Within HSE06, a near-interface Si vacancy in SiO<sub>2</sub>/Si<sub>0.75</sub>Ge<sub>0.25</sub>(110) with the Si<sub>0.75</sub>Ge<sub>0.25</sub> strained to match Si (Si<sub>0.75</sub>Ge<sub>0.25</sub> side of interface 1, depth 8.7 Å, 4 Si first neighbours) (remark: one site in one model; one charge is only metastable; a nearby site is lower; a lower state of another sort isn't counted; not converged with the cell's size; this method missed its lab check) is found to have a vertical transition level relative to the valence band maximum of Si<sub>0.75</sub>Ge<sub>0.25</sub>, q = +1 → 0 of 0.07 eV, an E<sub>rel</sub> (q: +1 → 0, after the vertical transition) of 0.33 eV and a mass-weighted distortion ΔQ (+1/0) of 10.3 amu^½ Å. A W atom (bonded to 6 F, and to Al of the surface) of intact adsorbed WF6 on Al(111) (clean surface) (coverage 0.91 × 10¹⁴ cm⁻²) was studied in r2SCAN ΔSCF on r2SCAN+rVV10 geometries (remark: not checked against measurements; partly dissociated, with a bond stretched by over 18%; at best metastable, as a reacted form is lower; about the mean of a spin-split line; less sure for a transition metal in a compound), where its work-function-corrected W 4f7/2 binding energy shift vs. W with 6 bonded F neighbours in WF<sub>6</sub> vapour (Φ of the adsorbate-free surface added) equals -8.70 eV, its W 4f7/2 binding-energy shift excluding final-state relaxation, with the pre-adsorption surface work function added (reference: W bonded to 6 F in gas-phase WF<sub>6</sub>) equals -3.66 eV and its final-state (FS) term of the W 4f7/2 CLS (ref. W bound to 6 F in WF<sub>6</sub> gas, adsorbate-free surface WF added) equals -5.04 eV. One N2 molecule in a-Nb<sub>2</sub>O<sub>5</sub> was studied in transition-state theory on rev-vdW-DF2 on r2SCAN+rVV10 geometries (remark: not checked against measurements; a learned potential made the glass; uncertain by an order of magnitude or more; a real film may be far more permeable; in some cells a lower path may be missing), where its log10 of the permeation coefficient in mol/(m·s·Pa) (low-pressure limit, 25 °C, median of 5 cells) equals -50.9, its log10 of the permeation coefficient in mol/(m·s·Pa) (low-pressure limit, 200 °C, median of 5 cells) equals -37.8 and its log10 of the permeation coefficient in mol/(m·s·Pa) (low-pressure limit, 400 °C, median of 5 cells) equals -31.2. the aqueous cleavage of the Si-O bond of Si(OH)<sub>2</sub>-O in the ring Si(OH)<sub>2</sub>O(SiH<sub>2</sub>O)<sub>3</sub> (a cluster model of SiO<sub>2</sub>) by H<sub>2</sub>PO<sub>4</sub>⁻ (extra explicit waters: 3, etchant: 1 M, mechanism: associative) was studied in r2SCAN-D4/SMD//B3LYP-D4 (remark: this method missed its lab check; the change with temperature is unreliable), where its log10 of the reaction rate per bond in 1/s from the Eyring equation at 80 °C with 1 M etchant equals 1.6 and its log10 of the reaction rate per bond in 1/s from the Eyring equation at 160 °C with 1 M etchant equals 1.7. Al on Si's site next to interstitial Si in diamond cubic Si (Fd-3m) (net spin 1 μB at charge +2 and 0 μB at charge +1) was studied in HSE06 (remark: it has rearranged away from the named sites; such barriers missed their lab check, and real ones can be far lower), where its hole capture barrier E<sub>b</sub> (classical, CCD, initial charge state q = +1) equals 0.69 eV and its activation barrier for capture of a hole at charge +1, Marcus model equals 0.82 eV. the reaction AlH(EtCp)* → AlH* + (EtCp)* on Al-terminated NiAl(100) was studied in harmonic transition-state theory on optB88-vdW//rev-vdW-DF2 (remark: the same calculation in rev-vdW-DF2 missed its lab check on barriers; an adsorbate's ring lies on the surface, and has nearly left its metal; the barrier may be far too high, as the path may not begin at the reactant's lowest pose; no saddle, as the path falls straight to the products), where its log10 k<sub>f</sub>(200 °C) in s⁻¹ equals 7.2, its log10 k<sub>f</sub>(300 °C) in s⁻¹ equals 8.3 and its log10 k<sub>f</sub>(400 °C) in s⁻¹ equals 9.1. Within r2SCAN, an O atom (bonded to 1 Ga and 2 Zn; to 1 Ga and 3 Zn without the defect; 3.26 Å from the defect) at an O vacancy holding two H (charge 0; as two H on metals; the missing O was bonded to 2 Ga and 1 Zn; nearest metals Ga at 1.8 Å, Zn at 2.0 Å, Ga at 2.8 Å, Zn at 3.2 Å and Zn at 3.3 Å) in gallium zinc oxide (amorphous, 1 Ga per 5 Zn) (remark: not checked against measurements; a learned potential made the glass; includes a lasting rearrangement of the glass; with the core hole its sign may differ) is found to have an O 1s binding energy shift in the initial-state approximation, relative to the O mean in the pristine film of -0.29 eV and a ΔE<sub>B</sub>(O 1s, initial state) with respect to the same site in the defect-free cell of 0.16 eV. An ordered monolayer of the carboxylic acid C5H10O2 (R-COOH → RCOO* + H*, R = butyl, H* on a surface anion) on bare rutile SnO2(110) (2.33 molecules per nm², 1 per cell) was studied in rev-vdW-DF2 (remark: sensitive to the slab's thickness), where its gauche defect count of the molecular tails equals 0 per cell, its mean molecule–substrate bond count equals 2 per molecule and its average O(molecule)–Sn(surface) bond distance equals 2.19 Å. Within G0W0@ωB97X-D3(BJ)//ωB97X-D3(BJ), gaseous IrCp(CO)(py) (name: carbonyl(cyclopentadienyl)(pyridine)iridium) (remark: not checked against measurements) is found to have an electron binding energy of occupied level 13, numbered downward from the highest with degenerate levels taken together of 14.6 eV, an electron binding energy of occupied level 14, numbered downward from the highest with degenerate levels taken together of 14.7 eV, an electron binding energy of occupied level 15, numbered downward from the highest with degenerate levels taken together of 15.2 eV, an electron binding energy of occupied level 16, numbered downward from the highest with degenerate levels taken together of 15.4 eV, an electron binding energy of occupied level 17, numbered downward from the highest with degenerate levels taken together of 16.7 eV and an electron binding energy of occupied level 18, numbered downward from the highest with degenerate levels taken together of 16.8 eV. Within r2SCAN ΔSCF on r2SCAN+rVV10 geometries, a Hf atom (bonded to 4 N, and to 2 Ge of the surface) of intact adsorbed Hf(NMe2)4 on clean Ge(100)-p(2×2) with buckled dimers (coverage 0.78 × 10¹⁴ cm⁻²) (remark: its lab check passed, but had no case like this; its calibration, in a metal, may not carry over; less sure, as electrons probably drifted into a level that the hole pulls down; less sure for a transition metal in a compound) is found to have a binding energy E<sub>b</sub> of the hafnium 4f7/2 level with respect to the vacuum level of the surface without adsorbates (calibrated to one measured line) of 21.04 eV. Within HSE06 on r2SCAN geometries, an O atom (bonded to 2 In and 1 Zn at 2.01 to 2.06 Å) in amorphous multicomponent oxide with In, Ga and Zn cations in a mole ratio of 2:1:2 (defect-free, melt-quenched sample 6) (remark: such values missed their lab check; a learned potential made the glass) is found to have a ¹⁷O C_Q of 3.88 MHz. Within ωB97M-V/C-PCM//B3LYP-D4, the cleavage of the Ge–O bond by HCl in water for the Ge(SiH<sub>3</sub>)<sub>3</sub>-OH cluster model of SiGe (with 3 extra water molecules treated explicitly, 1 mol L⁻¹ preassembled etchant, via an associative pathway) (remark: this method missed its lab check) is found to have a ΔG of the reactant complex vs. separated reactants (25 °C) of 5.0 kJ mol⁻¹, a ΔG‡(TS1) vs. separated reactants (Ge–Cl formation, 25 °C) of 15.5 kJ mol⁻¹, a free energy of the adduct intermediate relative to the isolated reactants at 25 °C of -24.0 kJ mol⁻¹ and a product-complex free energy at 25 °C, referenced to the free reactants of -25.9 kJ mol⁻¹. the reaction cyclo[C(CH)CCCHCH]* → CHCCHCHCC* on Al-terminated D023-ZrAl3(110) was studied in optB88-vdW//rev-vdW-DF2 (remark: not checked against measurements), where its reaction energy E<sub>rxn</sub>, non-interacting separate adsorbates equals 0.69 eV. Within r2SCAN, the F<sub>i</sub>–F<sub>i</sub> pair in gallium(III) nitride (GaN) (charge -1, Cs symmetry, local vibrational mode: the 3rd highest of 4 found about its light atoms, shared by the defect's F and F, in a phonon gap) (remark: its lab check passed, but had no case like this) is found to have an ω<sub>harm</sub> of 426 1/cm. Within HSE06, polar Pca2₁ ZrO<sub>2</sub> with cation-site fractions of 6.25% Mg and 6.25% Mo (σ = 0, Zr<sub>28</sub>Mg<sub>2</sub>Mo<sub>2</sub>O<sub>64</sub> SQS (one configuration), monodomain, direction 1 = longest axis, direction 3 = +P defined from the fluorite structure) (remark: not checked against measurements) is found to have an elastic stiffness coefficient c44 (Voigt notation) of 76 GPa, an elastic stiffness coefficient c55 (Voigt notation) of 52 GPa and an elastic stiffness coefficient c66 (Voigt notation) of 90 GPa. Within r2SCAN+rVV10 with HSE06 band edges, the point defect Se<sub>Sb</sub> in gallium antimonide (GaSb) (best-case growth conditions for incorporation, μ_Se = -1.35 eV and μ_Sb = -0.42 eV with the elemental standard states as zero) (remark: an unsure finite-size correction; not checked against measurements) is found to have a formation energy at the VBM for charge state +1 of 0.39 eV and a formation energy with the Fermi level at midgap of 0.82 eV. Within LAK on r2SCAN geometries, AlP (F-43m) with 6.25% of the Al atoms replaced by Cd (1.5×10²¹ cm⁻³) (periodic dopants in charge state q = 0, undoped lattice parameters from r2SCAN, w/o SOC) (remark: not checked against measurements) is found to have a retained spectral weight (unfolded band, Fermi surface) of 56 %, a cadmium admixture in the band at the Fermi energy of 9.3 % and a projected weight of the undoped band on the atom to be replaced, at the Fermi surface of 1.1 %. Within PBE0-D3(BJ)/SMD//B3LYP-D4, the aqueous cleavage of the Ge-H bond of GeH2(SiH3)-H (a cluster model of SiGe) by NH2O⁻ (3 further explicit waters, etchant at 1 mol/L, associative path) (remark: this method missed its lab check; the change with temperature is unreliable; ωB97M-V's barriers for Ge and SiGe are far above those from measured etch rates) is found to have a log10 of the reaction rate per bond in 1/s from the Eyring equation at 80 °C with 1 M etchant of -6.2. Within r2SCAN+rVV10, InP (110) surface, bare before adsorption, with 10.9 × 10¹⁴ H atoms/cm² adsorbed (1.47 nm² slab cell) (remark: a rebuilt layer, which a real surface needn't reach; this method missed its lab check on level shifts) is found to have a surface-modification-induced change in vacuum level relative to the electrostatic potential at the slab center of -0.72 eV. A Zn atom (bonded to 3 O at 1.91 to 2.11 Å and 1 S at 2.27 Å; bonded to the added S; 1.7 Å into the amorphous InGaZnO4 from the interface) at an O vacancy with added S (charge 0; 2.6 Å into the amorphous InGaZnO4 from the interface) in a stack of amorphous Al<sub>2</sub>O<sub>3</sub> on an amorphous InGaZnO<sub>4</sub> substrate was studied in PBEsol ΔSCF on HSE06 geometries (remark: atoms' shifts narrowly missed their lab check; one small model of the interface), where its Zn 2p CLS vs. the same atom with the defect absent equals 0.10 eV, its initial-state component of the Zn 2p CLS vs. the same atom in the defect-free cell equals 0.42 eV and its final-state (screening) contribution to the Zn 2p binding energy shift relative to the same atom in the defect-free structure equals -0.32 eV. The band of the O-H stretch of weakly hydrogen-bonded OH bonded to Ru and Si (one mode per cell) at the reacting site after the step O-H* + Ru(EtCp)(dmpd) → O-Ru(dmpd)* + EtCpH (dmpd = 2,4-dimethylpentadienyl) on α-cristobalite SiO2(101) with 4.9 single silanols per nm² (1.6 nm² cell) was studied in r2SCAN+rVV10 (remark: such values missed their lab check in r2SCAN+rVV10; the product may have lower forms; rough for a hydrogen-bonded group), where its band position with Morse anharmonic correction equals 3424 1/cm. Within r2SCAN on r2SCAN+rVV10 geometries, a B atom (in B2H5; bonded to 4 H and B) of reacted B2H6 (split into B2H5 (on O) and H (on Ga)) on bare β-Ga<sub>2</sub>O<sub>3</sub> (010) surface (coverage 0.73 × 10¹⁴ cm⁻²) (remark: the surface is metastable, as it has a lower form; other products may be lower) is found to have an atoms-in-molecules (AIM) charge on B in the ground state of 1.78 e, a Bader charge of B with the core hole (hole charge included) of -0.19 e and a ΔN<sub>Bader</sub> of the adsorbate (core-hole state minus ground state, overestimates charge transfer) of 0.19. A substitutional vanadium impurity at the silicon site complexed with a substitutional phosphorus impurity at the silicon site in 4H-silicon carbide (4H polytype, charge +1, spin 1/2, on the quasi-cubic site of Si and the quasi-cubic site of Si, about C1 symmetry, nucleus: Si with 4 C at 1.87 to 1.89 Å, 3.15 Å from the atom with the most spin) was studied in PBEsol on HSE06 geometries, where its net spin within the atom's Voronoi cell equals 0.012 electrons. P at the coincidence boundary between Cu (111) and hexagonal wurtzite AlN (0001) terminated by Al (one solute per 0.72 nm² of interface, lattice-matched at 13:9 surface cells with a 13.9° twist, mismatch strain of -2.2% and -2.2% taken up by AlN) was studied in r2SCAN (remark: not checked against measurements; an idealized interface, with no sites tried inside the AlN), where its segregation energy at the most stable site, relative to a substitutional site in bulk Cu (negative = favorable segregation) equals -0.89 eV. Within transition-state theory on PBEsol, a single Mn adatom at an A step (with a square microfacet) of Pt(111) (remark: the same calculation in r2SCAN+rVV10 missed its lab check on barriers) is found to have a single-path rate of adatom descent at the step via the hopping mechanism at 25 °C of 380000 s⁻¹, a single-path rate of adatom descent at the step via the hopping mechanism at 100 °C of 8.9e+06 s⁻¹, a single-path rate of adatom descent at the step via the hopping mechanism at 250 °C of 3.2e+08 s⁻¹ and a single-path rate of adatom descent at the step via the hopping mechanism at 400 °C of 2.4e+09 s⁻¹. Within harmonic transition-state theory on r2SCAN+rVV10//rev-vdW-DF2, Cl transfer from adsorbed SiH<sub>3</sub>Cl to the surface, leaving adsorbed SiH<sub>3</sub>, on Si-terminated C54-TiSi<sub>2</sub>(111) already bearing 4.4 CH<sub>3</sub>CH(CH<sub>3</sub>)O per square nanometer (slab cell with a surface area of 1.36 nm²) (remark: the same calculation in rev-vdW-DF2 missed its lab check on clean surfaces' barriers; the surface itself rearranges; the layer rearranges into a lower form than its reference; an adsorbed state may be short-lived; the layer has a lower arrangement that the search missed; the saddle has no imaginary mode on a rigid slab; counts from the reactant's rearranged layer; the top may be too high, as its layer is in a higher form than the reactant's; the search may have missed a lower arrangement of the layer; further bonds break past the saddle) is found to have a log10 k<sub>f</sub>(200 °C) in s⁻¹ of 1.2, a log10 k<sub>f</sub>(300 °C) in s⁻¹ of 2.6 and a log10 k<sub>f</sub>(400 °C) in s⁻¹ of 3.7. Within r2SCAN + transition-state theory, a-InGaZnO (In:Ga:Zn = 1:3:6) with one O atom replaced by F (site mean) (remark: a learned potential made the glass; not checked against measurements; a lower hop is often missed; one hop doesn't show how mobile it is) is found to have a log10 ν for the lowest-barrier F move to another site, ν in s⁻¹, q = +1, at 100 °C of -4.9, a log10 ν for the lowest-barrier F move to another site, ν in s⁻¹, q = +1, at 250 °C of 0.2 and a log10 ν for the lowest-barrier F move to another site, ν in s⁻¹, q = +1, at 400 °C of 3.0. CH<sub>3</sub>CH(CH<sub>3</sub>)NCHCH<sub>3</sub>(ads) → CH<sub>3</sub>CH(CH<sub>3</sub>)NCCH<sub>3</sub>(ads) + H(ads) on Al/Cu-terminated θ-CuAl<sub>2</sub>(101) was studied in r2SCAN+rVV10//rev-vdW-DF2 (remark: the same calculation in rev-vdW-DF2 missed its lab check), where its activation energy (E<sub>a</sub>) relative to the adsorbed reactant state equals 0.74 eV and its apparent activation energy relative to the gas-phase reactant equals -0.68 eV. the gas-phase dissociative ionization e⁻ + BCl2(iPr-amd) → BCl2⁺ + iPr-amd + 2 e⁻ (iPr-amd: N,N'-diisopropylacetamidinato) was studied in B2GP-PLYP-D3(BJ)//ωB97X-D3(BJ) (remark: not checked against measurements), where its thermochemical reaction threshold ΔE(0 K) equals 12.78 eV. Within r2SCAN, Na migration by the vacancy mechanism in NbN (P-6m2) (on Nb's site, paired with a vacancy of Nb) (remark: not checked against measurements; a structure wasn't relaxed in its final electronic state) is found to have a binding energy of the solute–vacancy pair (positive values mean binding) of 0.61 eV. Within RPBE//r2SCAN+rVV10, the reaction N-H* + Ge(OMe)4 → N-Ge(OMe)3* + MeOH (first ligand exchange) on β-Si<sub>3</sub>N<sub>4</sub>(0001) with NH<sub>2</sub> at 6.0 × 10¹⁴ cm⁻² and NH at 6.0 × 10¹⁴ cm⁻² (A<sub>cell</sub> = 1.50 nm²) (remark: not checked against measurements) is found to have an adsorption energy prior to reaction (negative values indicate binding) of 0.68 eV, a ΔE<sub>rxn</sub> (separated reactants → separated products) of 0.35 eV, an energy of the separated products relative to the separated reactants for the best site identified of 0.35 eV, a ΔE (separated reactants → adsorbed products, before desorption) of 0.74 eV and an energy cost of releasing the product molecule from the surface into the gas phase of -0.40 eV. nonpolar layered hexagonal Al<sub>0.67</sub>Sc<sub>0.33</sub>N with its layers held flat and silicon substituting for 4.17% of the cations and carbon for 4.17% of the anions (stress-free, Al<sub>30</sub>Sc<sub>16</sub>Si<sub>2</sub>C<sub>2</sub>N<sub>46</sub> SQS supercell, one configuration) was studied in HSE06 on r2SCAN+rVV10 geometries (remark: this method missed its lab check), where its calculated band gap E<sub>g</sub> (counting any defect levels) equals 2.16 eV.